DFT results

trigonal Zr6SiSb2 (P31m, no. 157), point defect Ta_Zr (12-fold site), substitution level 1/18 | WC | DOS near EF (about ±0.4 eV): 0.726 states/eV per atom
Ba2Pd6AlB (C2/m), neutral H interstitial, 30-atom cell | N12 | DOS near EF (about ±0.4 eV): 0.427 states/eV per atom
InGa4P2Sb3 (Cm), Pb substituting for Ga (next to 1 P and 3 Sb), 1 in 12 | optPBE-vdW | DOS near EF (about ±0.4 eV): 0.145 states/eV per atom
tetragonal Cu2SiTe4 (I-42m, no. 121), point defect I_Te, dopant: I, 5% | HSE | DOS near EF (about ±0.4 eV): 0.497 states/eV per atom
Ba2Pd4Sn3Bi (P-4m2), Cd substituting for Sn (4-fold site), 1 in 9 | rev-vdW-DF2 | DOS near EF (about ±0.4 eV): 0.525 states/eV per atom
tetragonal Ga4PtRh3Sr2 (P-4m2, no. 115), point defect Pt_Ga^{×} (site 2 of 3), calculated in a cell of 30 atoms | HSE | DOS near EF (about ±0.4 eV): 0.313 states/eV per atom
hexagonal CuRhMg2Ba4 (P-6m2, no. 187), point defect Ag_Cu, substitution level 1/4 | GGA-PBEsol | DOS near EF (about ±0.4 eV): 0.878 states/eV per atom
orthorhombic Pt3Sr4P (Pmm2, no. 25), point defect Hf_Sr (next to 4 P and 3 Pt), substitution level 1/16 | GAM | DOS near EF (about ±0.4 eV): 0.424 states/eV per atom
orthorhombic Ga2AlZn2AuY3 (Amm2, no. 38) | BEEF-vdW | DOS near EF (about ±0.4 eV): 0.505 states/eV per atom | mixing energy relative to Y3AuZn2Al3 and Y3AuZn2Ga3 in the P-62m structure: -3.001 meV/atom
cubic CoRhMnSi (F-43m, no. 216) | r2SCAN+rVV10 | DOS near EF (about ±0.4 eV): 0.264 states/eV per atom | near-EF spin polarization: 87.68 % | maximum local spin moment: 3.534 μ_B
monoclinic WTi7C6N2 (Pm, no. 6), point defect Hf_Ti (site 1 of 7), substitution level 1/14 | r2SCAN+rVV10 | DOS near EF (about ±0.4 eV): 0.295 states/eV per atom
monoclinic Nb3Hf5CN7 (Pm, no. 6), point defect V_Nb^{×} (site 3 of 3), calculated in a cell of 32 atoms | r2SCAN+SOC | DOS near EF (about ±0.4 eV): 0.276 states/eV per atom
trigonal Cu2Pt7 (P-31m, no. 162) | GGA-PBEsol | DOS near EF (about ±0.4 eV): 1.130 states/eV per atom | polycrystalline shear modulus in the Voigt-Reuss-Hill approximation: 87.07 GPa | Hill Young's modulus EH: 235.2 GPa | second-order elastic constant C11: 420.4 GPa | second-order elastic constant C12: 199.1 GPa | second-order elastic constant C13: 182.0 GPa
orthorhombic Ni5Ir5La2 (Pmmm, no. 47), point defect Cu_Ir (next to 4 Ir and 4 Ni), substitution level 1/10 | GGA-PBEsol | DOS near EF (about ±0.4 eV): 0.968 states/eV per atom
tetragonal NiPdGe (P4/nmm, no. 129), point defect Mo_Pd, dopant: Mo, 25% | r2SCAN+rVV10 | DOS near EF (about ±0.4 eV): 0.596 states/eV per atom
trigonal Sn8Cu3Au5 (P-3m1, no. 164), point defect Sn_Au^{×} (site 2 of 3), calculated in a cell of 48 atoms | HSE | DOS near EF (about ±0.4 eV): 0.321 states/eV per atom